LAK on r²SCAN geometries run on amorphous multicomponent oxide with In, Ga and Zn cations in a mole ratio of 1:4:1, Ga atom (bonded to 4 O; 2.39 Å from the defect) at interstitial H (charge -1; as H on metal; nearest metals Zn at 1.6 Å, Ga at 1.8 Å, Ga at 2.4 Å, Ga at 2.8 Å and Ga at 2.9 Å) (remark: such values missed their lab check; a learned potential made the glass; usually not the lowest form at this charge; includes a lasting rearrangement of the glass) finished: ⁷¹Ga C_Q = -6.6 MHz
HISS run on Si dangling bond (back-bonded to two Ge and one Si) near the HfO₂/SiO₂/Si₀.₇₅Ge₀.₂₅(001) interface with Si₀.₇₅Ge₀.₂₅ strained to Si, 0.6 Å into the Si0.75Ge0.25 from interface 4, the lower (001) face of Si0.75Ge0.25 against SiO2, total charge -1, reaction: Si-H → bare Si + H in a nearby bond (remark: one path at one site in one model; the bonds that change differ from those named; the same calculation in HSE06 missed its lab check) finished: back-reaction barrier, E_b,rev = 0.61 eV
harmonic transition-state theory on r²SCAN+rVV10//rev-vdW-DF2 run on decomposition of SiHI* into SiI* and H* over the Mo/Si-terminated (110) facet of MoSi₂ in its tetragonal phase (remark: the same calculation in rev-vdW-DF2 missed its lab check on barriers; only an estimate, as no saddle converged; further bonds break past the saddle) finished: log10 k_f(200 °C) in s⁻¹ = 12.6, log10 k_f(300 °C) in s⁻¹ = 12.6, log10 k_f(400 °C) in s⁻¹ = 12.6, log10 of the reverse rate constant in s⁻¹ at 300 °C, per site at unit coverages = 10.8
LAK on r²SCAN geometries run on amorphous multicomponent oxide with In, Ga and Zn cations in a mole ratio of 10:1:1, O atom (bonded to 4 In; 3.36 Å from the defect) at an O vacancy (charge +2; the missing O was bonded to 3 In and 1 Ga; nearest metals Ga at 2.0 Å, In at 2.3 Å, In at 2.4 Å, In at 2.9 Å and In at 3.5 Å) (remark: such values missed their lab check; a learned potential made the glass; includes a lasting rearrangement of the glass) finished: ¹⁷O quadrupolar coupling constant C_Q = -2.84 MHz